Calculated properties

## amorphous In-Ga oxide (In:Ga = 1:5), Ga atom (bonded to 4 O; 3.50 Å from the defect) at interstitial H (charge -1; as H on metal; nearest metals Ga at 1.6 Å, Ga at 2.9 Å, In at 3.4 Å, In at 3.4 Å and Ga at 3.5 Å)
r2SCAN meta-GGA results
remark: such values missed their lab check; a learned potential made the glass; usually not the lowest form at this charge
quadrupole coupling C_Q of ⁷¹Ga: 12.3 MHz
field-gradient asymmetry η: 0.65